Simulation summary

DFT (LDA) gives Sr₂Au₆In (Fm3̄m, no. 225) (remark: doubtful: it includes the strain energy of another functional's geometry) a formation energy of -0.46 eV per atom.

DFT-PBEsol gives Sr₂ZnF₆ (I4/mmm, no. 139) a formation energy of -3.30 eV per atom.